First-principles data

DFT (PBEsol) predicts that Ru atom migration along the coincidence-matched Rh(111)/TiN(111) heterointerface with Ti-terminated TiN (domain-matched at 16:13 surface unit cells, 13.9° twist, TiN carrying strains of -0.4% and -0.4%) (remark: the same calculation in r2SCAN missed its lab check; an idealized interface) has an E(substitutional Ru) − E(most stable Ru state there) of 0.00 eV.